Computed values

yttrium- and antimony-doped TiO$_{2}$ anatase (1 Y and 1 Sb in place of titanium in 16 formula units), lowest-energy arrangement identified, zero stress, space group C2, ideal anatase setting with a ≤ b, monodomain, clamped (constant-strain) response at 0 K by r2SCAN+rVV10 with PBEsol's Born charges and ε∞ (remark: this method missed its lab check; seems to include a switch that may be irreversible; the cell is polar, so this may be a frozen ferroelectric's response) => large-signal permittivity along b over ±1 MV/cm 77.0, field-induced polarization at 1 MV/cm along the b axis, for the stiffer field polarity 4.50 μC/cm2, ESD at 1 MV/cm along b (stiffer bias polarity) 2.21 J/cm³, change in polarization on applying 1 MV/cm along the softer of the ±b directions 8.96 μC/cm2, stored energy density at 1 MV/cm along the b axis for the softer field polarity 2.77 J/cm³
perovskite CaTiO$_{3}$:Na,Nb (1 Na_Ca + 1 Nb_Ti per 8 f.u.), single stress-free SQS, space group P1, pseudocubic axes a ≤ b ≤ c, single-domain response at 0 K and constant strain by LDA (remark: the same calculation in r2SCAN+rVV10 missed its lab check; the perovskite cell's tilts and polarity may come from its cation order; the cell is polar, so this may be a frozen ferroelectric's response; r2SCAN+rVV10 overestimates undoped CaTiO3's permittivity) => large-signal permittivity along b over ±1 MV/cm 136, field-induced polarization at 1 MV/cm along the b axis, for the stiffer field polarity 11.49 μC/cm2, ESD at 1 MV/cm along b (stiffer bias polarity) 4.72 J/cm³, change in polarization on applying 1 MV/cm along the softer of the ±b directions 12.48 μC/cm2, stored energy density at 1 MV/cm along the b axis for the softer field polarity 5.08 J/cm³
(001)-oriented BaTiO$_{3}$/BaSnO$_{3}$ perovskite superlattice, 2 and 2 cation planes in turn, stress-free, space group Amm2, pseudocubic axes a ≤ b, single domain at 0 K and fixed strain by LDA (remark: the same calculation in r2SCAN+rVV10 missed its lab check; its symmetry isn't settled) => out-of-plane dielectric constant between fields of ±1 MV/cm 30.4, electric-field-induced polarisation along the stacking direction at 1 MV/cm 2.61 μC/cm2, W$_{st}$ (1 MV/cm, E ⊥ layers) 1.30 J/cm³
MgO:Be (rock salt, 6 Be_Mg in 16 f.u.), single stress-free SQS, space group P1, pseudocubic axes a ≤ b ≤ c, single-domain response at 0 K and constant strain by PBEsol (remark: not checked against measurements; the rock-salt cell is probably only metastable; the rock-salt cell is far from its ideal form; r2SCAN+rVV10 misses the rise in permittivity seen in real (Be,Mg)O films) => differential permittivity along c averaged over fields from −1 to +1 MV/cm 16.6, electric polarisation induced by a 1 MV/cm field in the less polarisable sense of the c axis 1.35 μC/cm2, volumetric energy density stored at a c-axis bias of 1 MV/cm of the stiffer polarity 0.67 J/cm³, dielectric polarization induced by a c-axis bias of 1 MV/cm of the softer polarity 1.41 μC/cm2, electrostatic energy density stored under a field of 1 MV/cm applied in the softer sense of the c axis 0.71 J/cm³
perovskite BaTiO3 with 1 Ga for Ti and 1 Ta for Ti in 8 formula units, lowest arrangement found, stress-free, space group Cm, pseudocubic axes a ≤ b ≤ c, single domain at 0 K and fixed strain by PBEsol (remark: the same calculation in r2SCAN+rVV10 missed its lab check; seems to include a switch that may be irreversible; the cell is polar, so this may be a frozen ferroelectric's response) => large-signal permittivity along b over ±1 MV/cm 111, field-induced polarization at 1 MV/cm along the b axis, for the stiffer field polarity 5.23 μC/cm2, ESD at 1 MV/cm along b (stiffer bias polarity) 2.49 J/cm³, change in polarization on applying 1 MV/cm along the softer of the ±b directions 14.26 μC/cm2, stored energy density at 1 MV/cm along the b axis for the softer field polarity 5.67 J/cm³
perovskite CaTiO3 with 1 Bi for Ca and 1 K for Ca in 8 formula units, lowest arrangement found, stress-free, space group Pm, pseudocubic axes a ≤ b ≤ c, single domain at 0 K and fixed strain by PBEsol (remark: the same calculation in r2SCAN+rVV10 missed its lab check; the perovskite cell's tilts and polarity may come from its cation order; functionals give different space groups; seems to include a switch that may be irreversible; the cell is polar, so this may be a frozen ferroelectric's response; r2SCAN+rVV10 overestimates undoped CaTiO3's permittivity) => large-signal permittivity along b over ±1 MV/cm 268, field-induced polarization at 1 MV/cm along the b axis, for the stiffer field polarity 10.05 μC/cm2, ESD at 1 MV/cm along b (stiffer bias polarity) 4.46 J/cm³, change in polarization on applying 1 MV/cm along the softer of the ±b directions 37.26 μC/cm2, stored energy density at 1 MV/cm along the b axis for the softer field polarity 5.35 J/cm³
Ruddlesden-Popper Sr$_{5}$Ti$_{4}$O$_{13}$ with 2 Sr replaced by La and 2 Ti replaced by Sc per 2 formula units, minimum-energy arrangement found, unstressed, SG P$\bar{1}$, Ruddlesden-Popper parent axes a ≤ b, single domain, T = 0 K, fixed strain by r2SCAN+rVV10 with PBEsol's Born charges and ε∞ (remark: this method missed its lab check) => secant permittivity along a between ±1 MV/cm 96.7, induced polarization along the a axis at E = 1 MV/cm 8.48 μC/cm2, volumetric energy density on charging to 1 MV cm⁻¹ along a 3.67 J/cm³
perovskite-type PbTiO$_{3}$ in which zirconium replaces 4 of the titanium atoms in 8 formula units, single SQS, unstressed, space group Cc (No. 9), a ≤ b ≤ c (pseudocubic), single-domain, T = 0 K, strain held fixed by PBEsol (remark: the same calculation in r2SCAN+rVV10 missed its lab check; seems to include a switch that may be irreversible; the cell is polar, so this may be a frozen ferroelectric's response) => secant permittivity along a between ±1 MV/cm 391, electric-field-induced polarisation at 1 MV/cm along the stiffer of the ±a directions 9.89 μC/cm2, energy storage density (ESD) at 1 MV/cm in the stiffer of the ±a directions 4.67 J/cm³, field-induced polarization along a at 1 MV/cm (softer sense) 59.20 μC/cm2, energy-storage density W at E = 1 MV/cm (E ∥ a, softer sense) 19.05 J/cm³
Ruddlesden-Popper Sr5Ti4O13 with 1 Pb for Sr in 2 formula units, stress-free, space group P1, the ideal Ruddlesden-Popper cell's axes a ≤ b, single domain at 0 K and fixed strain by r2SCAN+rVV10 with PBEsol's Born charges and ε∞ (remark: this method missed its lab check; the cell is polar, so this may be a frozen ferroelectric's response) => secant permittivity along a between ±1 MV/cm 179, electric-field-induced polarisation at 1 MV/cm along the stiffer of the ±a directions 15.61 μC/cm2, energy storage density (ESD) at 1 MV/cm in the stiffer of the ±a directions 5.51 J/cm³, field-induced polarization along a at 1 MV/cm (softer sense) 16.00 μC/cm2, energy-storage density W at E = 1 MV/cm (E ∥ a, softer sense) 5.63 J/cm³
anatase TiO2 with 1 Mg for Ti and 1 W for Ti in 16 formula units, lowest arrangement found, stress-free, space group Pmm2, the ideal anatase cell's axes a ≤ b, single domain at 0 K and fixed strain by r2SCAN+rVV10 with PBEsol's Born charges and ε∞ (remark: this method missed its lab check) => secant permittivity along a between ±1 MV/cm 62.2, induced polarization along the a axis at E = 1 MV/cm 5.42 μC/cm2, volumetric energy density on charging to 1 MV cm⁻¹ along a 2.67 J/cm³
perovskite SrHfO$_{3}$:Na,F (1 Na_Sr + 1 F_O per 8 f.u.), most stable configuration found, fully relaxed, Pm symmetry, pseudocubic a ≤ b ≤ c, clamped single-domain values at 0 K by LDA (remark: not checked against measurements) => secant permittivity along a between ±1 MV/cm 28.0, electric-field-induced polarisation at 1 MV/cm along the stiffer of the ±a directions 2.39 μC/cm2, energy storage density (ESD) at 1 MV/cm in the stiffer of the ±a directions 1.19 J/cm³, field-induced polarization along a at 1 MV/cm (softer sense) 2.39 μC/cm2, energy-storage density W at E = 1 MV/cm (E ∥ a, softer sense) 1.21 J/cm³
CaO:Be (rock salt, 4 Be_Ca in 16 f.u.), single stress-free SQS, space group P1, pseudocubic axes a ≤ b ≤ c, single-domain response at 0 K and constant strain by LDA (remark: not checked against measurements) => large-signal permittivity along b over ±1 MV/cm 11.5, P(1 MV/cm) − P(0) along b 0.93 μC/cm2, energy stored per unit volume in a 1 MV/cm field parallel to b 0.46 J/cm³